DFT results

## amorphous InGaZnO4 of low density (5.24 g/cm³), Zn atom (bonded to 4 O; to 3 O without the defect; 2.66 Å from the defect) at interstitial H (charge +1; as a hydroxyl; nearest metals Zn at 2.7 Å, Zn at 2.7 Å, Zn at 2.7 Å, Zn at 3.5 Å and In at 3.8 Å)
r²SCAN results
remark: such values missed their lab check; a learned potential made the glass
⁶⁷Zn quadrupole coupling C_Q (eQV_zz/h): -43.2 MHz
electric field gradient asymmetry parameter: 0.84